Calculated properties

AuGaSTe in R3m
functional: TM
DOS near EF (about ±0.2 eV): 0.223 states/eV per atom
average Fermi velocity: 3.549 10⁵ m/s

HfNb₂MoC₄ in No. 12
functional: HSE06
DOS near EF (about ±0.2 eV): 0.306 states/eV per atom

Nb₄Zn₃ in No. 191
functional: PBEsol
DOS near EF (about ±0.2 eV): 0.545 states/eV per atom
G_VRH: 100.2 GPa
VRH Young's modulus: 251.8 GPa
single-crystal elastic constant C11: 313.8 GPa
single-crystal elastic constant C12: 89.00 GPa
single-crystal elastic constant C13: 104.1 GPa

TlPrS₂ in No. 166
functional: PBEsol+SOC
remark: doubtful: the cells may be in different spin or electronic states, so their differences needn't come from the stated change
DOS near EF (about ±0.2 eV): 1.749 states/eV per atom

CrFeIr₂ in No. 47, +2% (001) biaxial strain
functional: HSE06
DOS near EF (about ±0.2 eV): 0.440 states/eV per atom
spin polarization near EF: -26.23 %

Ir2Ni in P-3m1, +1.5% biaxial strain in the (11-20) plane
functional: r2SCAN
DOS near EF (about ±0.2 eV): 1.226 states/eV per atom
average Fermi velocity: 4.117 10⁵ m/s
E_strained − E_unstrained: 11.78 meV atom⁻¹
direction-averaged in-plane stress σip (positive for tension): 9.220 GPa

NiHg8 in I4/mmm
functional: PBEsol
DOS near EF (about ±0.2 eV): 0.503 states/eV per atom

HgSnS in No. 63, at 0.5 GPa
functional: LDA
DOS near EF (about ±0.2 eV): 0.105 states/eV per atom

Hf₃Cu in No. 221
functional: PBEsol
remark: doubtful
DOS near EF (about ±0.2 eV): 1.334 states/eV per atom
average Fermi velocity: 2.478 10⁵ m/s

CoPtPdNi₅ in No. 123
functional: PBEsol+SOC
DOS near EF (about ±0.2 eV): 1.425 states/eV per atom
maximum site-projected spin moment: 1.856 Bohr magnetons
maximum absolute m_orb over all atomic sites: 0.088 Bohr magnetons

Ti2Co in I4/mmm, +2.4% uniaxial strain along [110]
functional: PBEsol
DOS near EF (about ±0.2 eV): 0.906 states/eV per atom
average Fermi velocity: 2.760 10⁵ m/s
spin polarization near EF: 4.26 %
maximum site-projected spin moment: 0.350 Bohr magnetons
E_strained − E_unstrained: 4.124 meV atom⁻¹
applied uniaxial stress (σ > 0 for tension): 4.042 GPa

Os6BSi2 in P-62m, on the lattice of Fe6BSi2
functional: SOGGA
DOS near EF (about ±0.2 eV): 0.530 states/eV per atom

Sc₃AuGa₃Ge₂ in No. 189
functional: HSE12s
DOS near EF (about ±0.2 eV): 0.412 states/eV per atom

Mn₂CuCoSe₄ in No. 111
functional: r2SCAN
remark: doubtful: it relaxed to a cell whose proportions differ from the given one's by over 8%
DOS near EF (about ±0.2 eV): 0.372 states/eV per atom
spin polarization near EF: 95.87 %
maximum site-projected spin moment: 4.304 Bohr magnetons

Ti₆Ge₂Ta in No. 189
functional: AM05
DOS near EF (about ±0.2 eV): 0.884 states/eV per atom

TiCo₈ in No. 139
functional: r2SCAN
remark: doubtful
DOS near EF (about ±0.2 eV): 0.776 states/eV per atom
spin polarization near EF: -70.27 %
maximum site-projected spin moment: 1.692 Bohr magnetons

AgCuAu₃Sn₃ in No. 156, under biaxial strain of +3% in the (101̄0) plane, other dimensions fixed
functional: r2SCAN
DOS near EF (about ±0.2 eV): 0.371 states/eV per atom
direction-averaged in-plane stress σip (positive for tension): 4.961 GPa

Ta₃Cu₅ in No. 123, +0.8% (001) biaxial strain
functional: PBEsol
DOS near EF (about ±0.2 eV): 0.837 states/eV per atom
direction-averaged in-plane stress σip (positive for tension): 1.511 GPa

NbW2CN2 in Amm2, -3% uniaxial strain along [100]
functional: LDA
DOS near EF (about ±0.2 eV): 0.307 states/eV per atom

Sr2Au6Ge in Fm-3m, on the lattice of Sr2Au6Sn
functional: WC
DOS near EF (about ±0.2 eV): 0.331 states/eV per atom

Sc₂CoSn in No. 123
functional: LDA
DOS near EF (about ±0.2 eV): 0.796 states/eV per atom
average Fermi velocity: 3.468 10⁵ m/s

TaNb₂W₄Ru in No. 166
functional: BLYP
DOS near EF (about ±0.2 eV): 0.639 states/eV per atom

NbTi₃P₂ in No. 107
functional: MS-PBEl
remark: doubtful: the average over energy may be far from the value at the Fermi level itself, and can even change the other way
DOS near EF (about ±0.2 eV): 0.574 states/eV per atom

B₃AlNAs₃ in No. 156
functional: LDA
DOS near EF (about ±0.2 eV): 0.282 states/eV per atom